Ba$_{2}$SrFeO$_{6}$ in I4/m, substitutional sulfur impurity at the oxygen site (SO) (site 1 of 2), 1 out of 24 | r²SCAN | DOS within ~0.4 eV of E$_{F}$: 0.383 states/eV per atom | spin polarisation near the Fermi level: -83.51 % | total magnetic moment per cell: 16 Bohr magnetons | max. atomic spin moment m$_{s}$: 2.443 Bohr magnetons
Ta$_{2}$RhC in R$\bar{3}$m, substitutional molybdenum impurity at the tantalum site (MoTa), 1 out of 14 | r²SCAN | DOS within ~0.4 eV of E$_{F}$: 0.519 states/eV per atom
CaMg$_{2}$InO in P4/mmm | r²SCAN | DOS within ~0.4 eV of E$_{F}$: 0.279 states/eV per atom
Ti3Co2Au3 in P-62m, Cu substituting for Au, 1 in 9 | optB88-vdW | DOS within ~0.4 eV of E$_{F}$: 0.727 states/eV per atom
ScFe$_{4}$Ga$_{4}$Al$_{4}$ in I4/mmm, neutral antisite iron on the gallium sublattice (FeGa), 26-atom simulation cell | PBEsol | DOS within ~0.4 eV of E$_{F}$: 0.640 states/eV per atom | spin polarisation near the Fermi level: -24.30 % | total magnetic moment per cell: 12.81 Bohr magnetons | max. atomic spin moment m$_{s}$: 2.467 Bohr magnetons
ScTe in P6$_{3}$/mmc, substitutional tin impurity at the scandium site (SnSc), with 6.25% tin | LDA | DOS within ~0.4 eV of E$_{F}$: 0.572 states/eV per atom
Sr2Au4InSi3 in P-4m2, Pt substituting for Au (site 1 of 3), 25% Pt | r2SCAN-L | DOS within ~0.4 eV of E$_{F}$: 0.428 states/eV per atom
AuCu3Sn2Bi2 in P3m1, neutral Au-on-Cu antisite (next to 1 Au, 1 Cu and 6 Sn), 32-atom cell | r2SCAN+SOC | DOS within ~0.4 eV of E$_{F}$: 0.396 states/eV per atom
Ta2Nb7 in C2/m, Hf substituting for Nb (site 1 of 4), 1 in 28 | HSE06 | DOS within ~0.4 eV of E$_{F}$: 1.102 states/eV per atom
Ba$_{2}$SrPd$_{4}$Bi$_{3}$ in C222, substitutional tin impurity at the bismuth site (SnBi) (5-fold site), 1 out of 9 | r²SCAN | DOS within ~0.4 eV of E$_{F}$: 0.455 states/eV per atom
Ag2CuSnSe4 in I-4, Fe_Cu defect, substitution level 1/4 | vdW-DF2 | DOS within ~0.4 eV of E$_{F}$: 0.498 states/eV per atom | spin polarisation near the Fermi level: 1.18 % | total magnetic moment per cell: 3.863 Bohr magnetons | max. atomic spin moment m$_{s}$: 3.105 Bohr magnetons
CoNi$_{2}$AgAl$_{4}$ in P4/mmm | r²SCAN | DOS within ~0.4 eV of E$_{F}$: 0.321 states/eV per atom | spin polarisation near the Fermi level: -15.46 % | max. atomic spin moment m$_{s}$: 1.093 Bohr magnetons
SrMg$_{9}$Pd$_{3}$ in P$\bar{1}$, neutral magnesium vacancy defect (VMg) (next to 7 Mg and 3 Pd), 26-atom simulation cell | vdW-DF-cx | DOS within ~0.4 eV of E$_{F}$: 0.450 states/eV per atom
NbTi$_{2}$SiC$_{4}$ in P3m1 | SOGGA | DOS within ~0.4 eV of E$_{F}$: 0.333 states/eV per atom
Zr$_{4}$C$_{2}$NO in R$\bar{3}$m, neutral oxygen vacancy defect (VO), 32-atom simulation cell | PBEsol | DOS within ~0.4 eV of E$_{F}$: 0.306 states/eV per atom
La$_{2}$AuAl$_{7}$ in P4mm, substitutional gallium impurity at the aluminum site (GaAl) (site 2 of 5), 1 out of 28 | r2SCAN+SOC | DOS within ~0.4 eV of E$_{F}$: 0.346 states/eV per atom